Calculated properties

We ran r2SCAN+rVV10 on the (001) surface of FeTi2O5 [Cmcm] (20.0 Å film) and found that its computed band gap E_g is 0.54 eV. When a (100)-cut slab of Br2HTl (≈7-Å-thick layer with the outermost Br substituted by I, indices in the ordered crystal's lattice basis) is calculated with HSE06, the computed band gap E_g is 3.37 eV. We ran SG4 on CdCuMg2Si2TiZn2 [Amm2] and found that its computed band gap E_g is 0.00 eV. We ran r2SCAN+SOC on the (101) surface of BaLa2Zn3 [P4/mmm] (14.3 Å film) and found that its computed band gap E_g is 0.00 eV. When NbP2TaTi4 [Amm2] is calculated with r2SCAN+D3(BJ), the computed band gap E_g is 0.00 eV. In the lab, bulk CdSe (phase not stated) shows a band gap of 1.7 eV (bulk macrocrystals). We ran HSE06 on the cadmium(II) selenide(001) surface [P4_2/mnm] (6.5 Å thick layer) and found that its computed band gap E_g is 2.23 eV. We ran HSE06 on the Pb5S3Te2(010) surface [R-3m] (8.7 Å thick layer) and found that its computed band gap E_g is 1.65 eV. In the lab, bulk ZnTe (F-43m) shows a band gap of 2.28 eV (298 K). When the (100) surface of ZnTe [P42/mnm] (7.4 Å film) is calculated with HSE06, the computed band gap E_g is 1.73 eV. We ran HISS on the Au2BaMgZn(100) surface [I-4m2] (4.3 Å thick layer) and found that its computed band gap E_g is 0.00 eV. When Co3GaTi2 [P-3m1] is calculated with MS-PBEl, the computed band gap E_g is 0.00 eV. We ran PBEsol on Al3Co4Fe [P4/mmm] and found that its computed band gap E_g is 0.00 eV. We ran optB88-vdW on the Cu2LiP2Y(10-10) surface [P-3m1] (13.6 Å thick layer) and found that its computed band gap E_g is 0.00 eV. We ran HSE12s on the Co4Sc5Sn(110) surface [P4/mmm] (6.5 Å thick layer) and found that its computed band gap E_g is 0.00 eV. When Ni3RhSi2 [Pmc2_1] is calculated with r2SCAN+rVV10, the computed band gap E_g is 0.00 eV. We ran DD-r2SCANH on Mo4S2Se5Te [Pm] and found that its computed band gap E_g is 1.19 eV. When the (110) surface of HfV2WN2 [P4mm] (6.5 Å film) is calculated with MS1, the computed band gap E_g is 0.00 eV. We ran HSE06 on SrScAs [I4/mmm] and found that its computed band gap E_g is 0.00 eV. We ran HISS on the (10-10) surface of LaRuIn [P-62m] (19.3 Å film) and found that its computed band gap E_g is 0.00 eV. When Mo5Nb6Rh [Immm] is calculated with OFR2, the computed band gap E_g is 0.00 eV. We ran HSE06 on the (101) surface of Ta5W [P4/mmm] (12.4 Å film) and found that its computed band gap E_g is 0.00 eV. When the (010) surface of Tl2PdClBr3 [Amm2] (20.2 Å film) is calculated with HISS, the computed band gap E_g is 2.66 eV. When CuNiZn2Si [P2/m] is calculated with r2SCAN, the computed band gap E_g is 0.00 eV. We ran r2SCAN on the As4Ga2In3P(010) surface [Cm] (8.3 Å thick layer) and found that its computed band gap E_g is 1.43 eV. When ErGa4V2 [I4/mmm] is calculated with SCAN+rVV10, the computed band gap E_g is 0.00 eV.